Computed values

WMoO6 (C2/m) by DFT (PBE) -> shortest interatomic distance involving W 1.918 Å